We ran the study of adsorption in HSE06+D4 (starting from r2SCAN's structures) on the (111) surface of β-WB (Cmcm) and found that its oxygen adsorption energy E_ads at the HSE06-D4 level is -0.73 eV.